At the rev-vdW-DF2 level, A15 Nb3Ir shows an average DOS within approximately ±0.4 eV of the Fermi level of 0.773 states/eV per atom.
At the HSE level, a neutral Au-on-Ag antisite in Mg2Au4AgZn (space group P4/mmm) (32-atom cell) shows an average DOS within approximately ±0.4 eV of the Fermi level of 0.238 states/eV per atom.
According to HSE, a neutral zirconium antisite on the platinum site (site 2 of 4) in ordered Zr0.25Ti0.75PtSi (space group Pm) (supercell size: 24 atoms, reference: pure elements) (remark: doubtful: it includes the strain energy of another functional's geometry) has a defect formation energy of 2.88 eV.
At the HISS level, ordered In0.25Ga0.25Al0.5N (space group C2/m) shows a calculated minimum direct band gap of 4.191 eV.
At the HSE level, cesium substituting for potassium in KSrSb (space group P6_3/mmc) (site fraction 1/16) shows a substitution energy E_sub of 0.40 eV.
According to r2SCANh, Br substituting for Cl in Fr2AgInCl6 (space group Fm-3m) (1 in 24) has a calculated largest gap near EF of 2.292 eV and a calculated occupied-unoccupied gap of 2.292 eV.
At the r²SCAN level, the MoFe4(101) surface (space group I4/m) (d_slab = 7.9 Å) (remark: doubtful) shows an average nearest-neighbor distance of 2.431 angstrom, a slab thickness d between the centres of the outermost atoms of 7.181 angstrom and a shortest interatomic distance of 2.369 angstrom.
According to HSEsol, the Mn3ReO6(010) surface (space group P2_1/c) (d_slab = 5.2 Å) (remark: not the ground state; doubtful: this k-mesh is coarse for a metal) has an E_vac − E_VBM of 5.59 eV.
According to r²SCAN, Sr3Ga8 (space group P-1) has a length of lattice vector a of 4.351 angstrom, a cell parameter along the b axis of 4.620 angstrom and a unit cell dimension c of 13.19 angstrom.
According to GGA-PBEsol, the ordered In0.5Ga0.5S0.25Te0.75(11-20) surface (space group R3m) (d_slab = 8.3 Å) has an average DOS within approximately ±0.2 eV of the Fermi level of 0.299 states/eV per atom.
According to rVV10, HfZr3Ti2S4Se8 (space group P1) has an enthalpy of formation of -1.35 eV/atom.
According to r2SCAN+rVV10, the Co2ZnSi(110) surface (space group P4/mmm) (d_slab = 3.8 Å) has a work function of 4.88 eV.
According to BEEF-vdW, a (110)-oriented film of NbNi2Sn (about 11 Å thick, with lead in place of the outermost tin) has a work function of 4.50 eV.
At the r²SCAN level, the (10-10) surface of Ti2Al (space group P63/mmc) (11.7 Å film) shows an average nearest-neighbor distance of 2.624 angstrom, a slab thickness d between the centres of the outermost atoms of 10.56 angstrom and a shortest interatomic distance of 2.596 angstrom.
At the HSE level, NbPd4 (space group I4/m) shows an average DOS within approximately ±0.4 eV of the Fermi level of 0.532 states/eV per atom.
According to GGA-PBEsol, Ta2VRu5 (space group Pbam) has a bulk modulus B of 286 GPa.
According to r²SCAN, V3Rh5 (space group Amm2) has a bulk modulus B of 261 GPa.
At the PET-MAD-S 1.6 (machine-learned potential) level, Ga substituting for Al (7-fold site) in SrCu2Al3 (space group Cmcm) (1 in 12) shows a substitution energy E_sub of -0.14 eV.
At the r²SCAN level, ordered Sn0.5Ge0.5 (space group Cm) shows a length of lattice vector a of 16.10 angstrom, a cell parameter along the b axis of 4.327 angstrom and a unit cell dimension c of 7.492 angstrom.
At the HSE level, the SrFeN2(010) surface (space group P2_1/c) (d_slab = 15.3 Å) shows an average DOS within approximately ±0.2 eV of the Fermi level of 0.144 states/eV per atom.
According to r2SCAN+D3(BJ)-ATM, InGa2B2P5 (space group R3m) has a hole effective mass (harmonic mean over directions) of 0.334 m0.
At the GGA-PBEsol level, the (110) surface of Pb2SeTe (space group Pmn21) (12.6 Å film) shows an EA of 4.10 eV.
At the AM05 level, lithium substituting for palladium (site 2 of 3) in La2Pd4AgSi3 (space group P-4m2) (site fraction 1/16) shows an average DOS within approximately ±0.4 eV of the Fermi level of 0.577 states/eV per atom.
At the SOGGA level, a neutral Si vacancy (4-fold site) in RhSi2 (space group Cmce) (48-atom cell, Si-rich) (remark: doubtful: it includes the strain energy of another functional's geometry) shows a defect formation energy of 2.47 eV.